DFT results

Ba2LaNbO6 [C2/m, #12], neutral lanthanum vacancy, pure-element reservoirs, 40-atom supercell by r²SCAN => formation energy E_f 12.43 eV
cotunnite (PbCl2) [Pnma, #62], neutral chlorine vacancy (4-fold site), in the chlorine-rich limit, using a cell of 24 atoms by PET-OMat-S (machine-learned potential) => formation energy E_f 3.14 eV
Sb2Se2Te [R3m, #160], neutral selenium vacancy (3-fold site), referenced to the elemental phases, 35 atoms per supercell, biaxial ε_∥ = +3% in (0001) by PBE+D3(BJ) (remark: doubtful) => formation energy E_f 1.70 eV
Ti2TaNbC4 [P2/m, #10], neutral niobium vacancy, pure-element reservoirs, 32-atom supercell by AM05 (remark: doubtful: it includes the strain energy of another functional's geometry) => formation energy E_f 6.77 eV
ordered Ge0.375Si0.625 [P3m1, #156], neutral germanium vacancy (site 2 of 3), in the silicon-rich limit, using a cell of 32 atoms by GGA-PBE (remark: doubtful: it includes the strain energy of another functional's geometry) => formation energy E_f 3.28 eV
ordered Sn0.5Ge0.5O2 [Pmn2_1, #31], neutral tin antisite on the germanium site, pure-element reservoirs, 24-atom supercell by PBE+D3 (remark: doubtful: it includes the strain energy of another functional's geometry) => formation energy E_f 0.68 eV
BiSbTe3, neutral bismuth antisite on the antimony site in a sheet, pure-element reservoirs, 20-atom supercell by PBE+D3(BJ) (remark: doubtful: it includes the strain energy of another functional's geometry) => formation energy E_f -0.29 eV
AgO [P4_2/mmc, #131], neutral interstitial carbon, in the oxygen-rich limit, using a cell of 32 atoms by MACE-MPA-0 (machine-learned potential) => formation energy E_f 0.08 eV
MoSeTe, neutral tellurium antisite on the selenium site (site 1 of 2) in a sheet, pure-element reservoirs, 36-atom supercell by optB88-vdW (remark: doubtful: it includes the strain energy of another functional's geometry) => formation energy E_f 0.56 eV
AlTaN2O [Cc], neutral Al vacancy, 40-atom cell, from the pure elements by r²SCAN (remark: doubtful: it includes the strain energy of another functional's geometry) => formation energy E_f 11.15 eV
NbTi3Si4 [Pmmm, #47], neutral silicon vacancy (site 1 of 2), pure-element reservoirs, 32-atom supercell by GGA-PBE => formation energy E_f 1.98 eV
Cr4S3Se3 [R3], neutral Cr vacancy (site 1 of 4), 30-atom cell, from the pure elements by GGA-PBEsol (remark: doubtful) => formation energy E_f 2.39 eV